Compound & System & Theory & Remark & Desorption energy E$_{des}$ of both gas-phase products [eV] \\
\hline
α-cristobalite SiO$_{2}$(101) at 4.9 NH$_{2}$/nm² & etch step (*O)SiF3 + HF(g) + H2O(g) → *OH + H2O(g) + SiF4(g) (HF breaking the last Si-O back bond, with H2O as the proton's relay; once the site has reacted with 2 HF), A$_{cell}$ = 1.63 nm² & rev-vdW-DF2//r2SCAN+rVV10 & not checked against measurements; a better way to the gas may need less; the surface is metastable, as it has a lower form & 0.80 \\